Simulation summary

initially bare Al(110), then modified (added F: 1.1 per nm²), recoil ejection of F from the surface, kick along the outward normal to the F atom, which has 1 F-Al bond to the surface and is outermost, 0.90 nm² cell at 0 K
functional: DFT (r2SCAN)
initial length of the F–Al bond to the surface: 1.68 Å
net Bader charge of the kicked fluorine atom prior to recoil: -0.89 e
mean Bader charge ⟨q_Al⟩ of its bonding partners before the recoil: 0.88 e